{"compound": "ordered Hf0.25Zr0.25Ti0.5Se2", "system": "freestanding sheet, +0.5% uniaxial strain in its plane, at right angles to a shortest lattice vector", "method": "HSE06", "IP [eV]": 5.81}